DFT-r2SCAN predicts that AgCuCdSnSe3S (space group P1) has a density ρ of 5.510 g/cm3, an average distance from each atom to its closest neighbor of 2.429 angstrom, a unit-cell edge length a of 5.785 angstrom, a unit-cell edge length b of 5.795 angstrom, a unit-cell edge length c of 7.276 angstrom and an average distance between Se and its 4 nearest neighbours of 2.580 angstrom.

HSE12 gives Rh3Zn (space group P4/mmm) (on the lattice of Cu3Zn) a DOS within ~0.2 eV of EF of 0.460 states/eV per atom and an average vF of 6.135 10⁵ m/s.

MACE-MPA-0 (machine-learned potential) predicts that Y4Ag3AuTe2 (space group Imm2) has a formation enthalpy of -0.8 eV/atom.

DFT-HSE06 predicts that Zn2SnGeN4 (space group Pc) has a calculated Eg of 2.2 eV.

OFR2 gives MgScCu4 (space group F-43m) (-2% uniaxial strain along [111]) a DOS within ~0.2 eV of EF of 0.515 states/eV per atom, a ΔE vs. the undeformed cell of 3.343 meV atom⁻¹ and a uniaxial tensile stress (negative in compression) of -3.958 GPa.

optB88-vdW predicts that Hf2GaC (space group P63/mmc) has a DOS within ~0.2 eV of EF of 0.293 states/eV per atom.

r2SCAN+SOC predicts that MgPtPdSi (space group F-43m) has a DOS within ~0.2 eV of EF of 0.373 states/eV per atom and an average vF of 8.387 10⁵ m/s.

HSE06+D3 gives CSe2 (space group Cmce) (at 1.5 GPa) a cell volume per atom of 27 Å³/atom.

HISS+SOC predicts that Li2ZnI4 (space group Cmmm) has a calculated minimum vertical band gap of 3.066 eV.

DFT-PBEsol gives CaRhAs (space group P-6m2) a DOS within ~0.2 eV of EF of 0.754 states/eV per atom, an average vF of 4.592 10⁵ m/s, a directionally averaged bare plasma frequency of 5.561 eV, a ħω_p,ab of 6.500 eV, a c-axis Drude plasma frequency of 2.875 eV and a directionally averaged resistivity–mean free path product of 9.908 10⁻¹⁶ Ω m².

DFT-PBEsol predicts that full-Heusler NbFe2Ga (space group Fm-3m) has a bulk modulus of 237 GPa.

DFT-HSE06 gives TiIn (space group P4/mmm) a DOS within ~0.2 eV of EF of 0.508 states/eV per atom and an average vF of 5.429 10⁵ m/s.